First-principles data

formula & system & functional & remark & result \\
\hline
C54 TiSi$_{2}$ with C substituted on Si sites at the (131) twin boundary & area per solute 0.73 nm², axis convention a < b < c & PBEsol & not checked against measurements & free-surface minus interface segregation energy per solute atom (Rice-Wang, negative = embrittling), with the solute at its as-cleaved surface site -0.03 eV \\
m-hafnium oxide & point defect $\mathrm{Mo_{Hf}}$, charge -2, spin 1, about C1 symmetry, nucleus: Hf with 7 O at 2.03 to 2.25 Å, 3.16 Å from the atom with the most spin & HSE06 & hardly checked against measurements for such a metal; this charge is never the stable one; the isotropic part lacks core polarization & isotropic hyperfine coupling constant of ¹⁷⁷Hf 11.4 MHz; ¹⁷⁷Hf dipolar HFC A$_{dip}$ (A∥ = A$_{iso}$ + 2A_dip) 0.25 MHz \\
otherwise H-terminated Ge(001)-(2×1) & reaction B2H6(g) → BH3* + BH3(g) (dissociative adsorption; one BH3 stays on the Ge atom) at the two atoms of one dimer (bare Ge and bare Si), A = 2.56 nm² per surface cell & RPBE//r2SCAN+rVV10 & not checked against measurements & E$_{ads}$ before reaction (negative = bound) 0.11 eV; reaction energy with both reactants and products at infinite separation 0.63 eV \\
gas-phase dissociative electron attachment e⁻ + GeH2Me2 → GeHMe2⁻ + H & - & ωB97M-V//ωB97X-D3(BJ) & not checked against measurements & thermodynamic threshold energy at 0 K 2.32 eV \\
surface-fluorinated monoclinic ZrO$_{2}$($\bar{1}$11) (F coverage: 18.0 atoms/nm²) & top Zr atom (originally bonded to already come out onto the surface, 6.4 Å from its site, and has 6 F) carrying 1 Me2amd (the surface has 1 F fewer; Me2amd = N,N'-dimethylacetamidinate), after surface restructuring, in a cell of 1.33 nm² & r2SCAN+rVV10 & includes a rearrangement of the surface; the surface has many rebuilt forms, and lower ones may exist; the surface is metastable, as it has a lower form & q$_{Bader}$(Zr) 2.71 e; overall QTAIM (Bader) charge of the ligands -0.40 e; distance the Zr atom is displaced outwards -0.45 angstrom; bond length from the Zr atom to its nearest bonded surface atom 2.13 angstrom; number of remaining Zr–surface bonds 3 \\
(0001)-oriented LaF$_{3}$ surface & ligand transfer F* + HCl → Cl* + HF, which hands Cl to a top La atom (originally bonded to 9 F), surface area of 1.33 nm² per cell & ωB97M-V//r2SCAN+rVV10 & not checked against measurements & E$_{ads}$ before reaction (negative = bound) -0.51 eV; energy of the separated products relative to the separated reactants -0.22 eV; energy of the adsorbed product state with respect to the separated reactants -0.72 eV; energy change on desorption of the gaseous product 0.50 eV \\
the aqueous cleavage of the Ge-Si bond of Ge(SiH3)(OH)2-SiH3 (a cluster model of SiGe) by HF2⁻ & 4 further explicit waters, etchant at 1 mol/L, direct path with no adduct & PBE0-D3(BJ)/SMD//B3LYP-D4 & this method missed its lab check; the change with temperature is unreliable; ωB97M-V's barriers for Ge and SiGe are far above those from measured etch rates & lg(k/s⁻¹) per bond from Eyring theory at 80 °C and c(etchant) = 1 mol/L -7.9 \\
an isolated pair of neutral As and W atoms & lowest electronic state found, head-on collision, by centre-of-mass energy & scalar-relativistic Hartree-Fock & not checked against measurements; lacks spin-orbit coupling, which matters here & minimum interatomic separation R$_{min}$ in a collision at 1 eV 2.027 angstrom; minimum interatomic separation R$_{min}$ in a collision at 3 eV 1.895 angstrom; minimum interatomic separation R$_{min}$ in a collision at 10 eV 1.676 angstrom; minimum interatomic separation R$_{min}$ in a collision at 30 eV 1.438 angstrom; minimum interatomic separation R$_{min}$ in a collision at 100 eV 1.152 angstrom; minimum interatomic separation R$_{min}$ in a collision at 300 eV 0.902 angstrom \\
amorphous In-Ga-Zn oxide (In:Ga:Zn = 5:1:6) & O atom (bonded to 3 In; 2.36 Å from the defect) at interstitial H (charge -1; as a hydroxyl; nearest metals Zn at 2.4 Å, In at 2.6 Å, In at 2.8 Å, In at 2.9 Å and In at 3.1 Å) & LAK on r2SCAN geometries & such values missed their lab check; a learned potential made the glass; metals trap two of the electrons, and in HSE06 such forms are almost never as stable as charge +1; includes a lasting rearrangement of the glass & C_Q(¹⁷O) 2.46 MHz \\
the gas-phase protolysis Pt(MeCp)(CH3)3 + HCOOH → Pt(HCOO)(MeCp)(CH3)2 + CH4 & - & PW6B95-D3(BJ)//ωB97X-D3(BJ) & the same calculation in ωB97M-V missed its lab check on activation energies & singlet TS enthalpy at 298 K with respect to the isolated reactants (step 1 of 2) 138.0 kJ mol⁻¹ \\
polar orthorhombic (Pca21) HfO2 with Ti on 3.12% of the cation sites & stress-free, one quasi-random Hf31TiO64 cell, single domain, axis 1 the long one and 3 along the polarization as counted from fluorite & PBEsol & not checked against measurements & piezoelectric modulus d$_{33}$ -2.0 pm/V; piezoelectric modulus d$_{31}$ -3.4 pm/V; piezoelectric modulus d$_{32}$ -2.0 pm/V; piezoelectric modulus d$_{15}$ -3.4 pm/V; piezoelectric modulus d$_{24}$ 7.7 pm/V; effective piezoelectric coefficient d33,f of a clamped film along c -3.64 pm/V \\
zincite (zinc oxide) & $\mathrm{V_{Zn}}$–$\mathrm{V_{O}}$ center, charge 0, atom: Zn with 3 O at 1.89 to 1.90 Å, 2.4 Å from the defect & PBEsol ΔSCF on r2SCAN geometries & such values missed their lab check, which had only other elements & Zn 2p BE shift vs. pristine crystal 0.99 eV \\
bare α-Al2O3(0001) & C atom (in C2H5; bonded to 3 H and C) of reacted ZnEt2 (split into C2H5Zn (on O) and C2H5 (on Al)), coverage 0.73 per nm² & r2SCAN ΔSCF on r2SCAN+rVV10 geometries & its lab check passed, but had no case like this; other products may be lower & C 1s BE (vs. E$_{vac}$ of the adsorbate-free surface, one-point calibration to experiment) 288.95 eV \\
the gas-phase dissociation WCl5(NCMe)⁺ → WCl4(NCMe) + Cl⁺ & NCMe: acetonitrile & ωB97M-V//ωB97X-D3(BJ) & not checked against measurements; far from the other functionals & energy of dissociation at 0 K 7.41 eV \\
HCl-adsorbed bixbyite Y$_{2}$O$_{3}$(111) (1.5 HCl/nm², initially bare) & reaction HCl(g) → HCl(surface, split or whole), surface area of 1.94 nm² per cell & r2SCAN+rVV10 & not checked against measurements & cumulative average reaction energy up to this coverage, starting from zero -3.40 eV; mean ΔE$_{rxn}$ from 0.5 nm⁻² up to this coverage -3.33 eV \\
diamond cubic silicon & $\mathrm{H_{i}}$–$\mathrm{Sb_{Si}}$ center, spin state with total moment 0 μB for defect charge +2 and 1 μB for defect charge +1 & DD-r2SCAN & one charge is never the lowest (negative U); the pair isn't bound at some charges; such values missed their lab check & emission FWHM at 0 K for electron capture in charge state +2 0.10 eV; PL band width W(0 K) for hole capture by the +1 state 0.09 eV \\